DFT results

At the r2SCAN level, Si_Al at the Σ5 (310)[001] STGB of CsCl-type RuAl (lowest-energy site, one solute atom per 0.84 nm²) shows a distance between the silicon solute and its closest ruthenium neighbor of 2.36 angstrom, a distance between the silicon solute and its closest aluminum neighbor of 2.76 angstrom, a net atomic charge of the Si solute (Bader) of 0.70 e and a V_Voronoi of the Si solute of 12.5 Å^3.

According to r2SCAN, Si in place of Al at the RuAl(110) / TiN(111) (Ti-terminated) coincidence interface (optimal segregation site, A = 1.64 nm² per solute, coincidence lattice of 13:21 surface meshes, azimuthal rotation 11.3°, TiN strained by 1.7% and -1.2%) (remark: an idealized interface, with no sites tried inside the TiN) has a distance between the silicon solute and its closest ruthenium neighbor of 2.35 angstrom, a distance between the silicon solute and its closest titanium neighbor of 2.58 angstrom, a distance between the silicon solute and its closest aluminum neighbor of 2.81 angstrom, a net atomic charge of the Si solute (Bader) of 0.36 e, an atomic magnetic moment of the Si solute, Hirshfeld partitioning of 0.00 μB and a V_Voronoi of the Si solute of 12.7 Å^3.